Calculated properties

compound, case, functional, remark, solute segregation energy to the lowest-energy site from a substitutional site in bulk W (negative if bound) [eV]
sigma-9 (114)[1-10] symmetric tilt grain boundary in bcc W containing Cu, one solute atom per 0.85 nm², PBEsol, the same calculation in r2SCAN missed its lab check, -1.17